DFT results

## InAs, (110) film, about 13 Å thick, with P for the outermost As
DFT (PBEsol) results
ionization potential (IP): 5.0 eV

## WGeSi (I4mm), (110) surface, 9.2 Å film
DFT (PBEsol) results
⟨dNN⟩: 2.546 Å
slab thickness between the outermost nuclei: 7.261 Å
minimum distance between any two atoms: 2.493 Å